{"formula": "LuCd2", "sg": "P6/mmm, no. 191", "xc": "r²SCAN", "wavelength at the reflectance minimum [nm]": 500, "R_min at the reflectivity dip [%]": 43}
{"formula": "Zr3Ir2Sn3", "sg": "P-62m", "xc": "r²SCAN", "wavelength at the reflectance minimum [nm]": 430, "R_min at the reflectivity dip [%]": 51}
{"formula": "CaGa6", "sg": "P4/mmm", "xc": "r²SCAN", "wavelength at the reflectance minimum [nm]": 480, "R_min at the reflectivity dip [%]": 61}
{"formula": "BaCaGa", "sg": "P4/nmm, no. 129", "xc": "r²SCAN", "wavelength at the reflectance minimum [nm]": 520, "R_min at the reflectivity dip [%]": 45}
{"formula": "SrAu", "sg": "P21/m, no. 11", "xc": "r²SCAN", "wavelength at the reflectance minimum [nm]": 410, "R_min at the reflectivity dip [%]": 32}
{"formula": "Ba2Mg3AgSn4", "sg": "P-4m2", "xc": "r²SCAN", "wavelength at the reflectance minimum [nm]": 690, "R_min at the reflectivity dip [%]": 40}
{"formula": "Y2Ir2Al", "sg": "Immm, no. 71", "xc": "r²SCAN", "wavelength at the reflectance minimum [nm]": 490, "R_min at the reflectivity dip [%]": 39}
{"formula": "TmCoC2", "sg": "Amm2", "xc": "r²SCAN", "wavelength at the reflectance minimum [nm]": 530, "R_min at the reflectivity dip [%]": 34}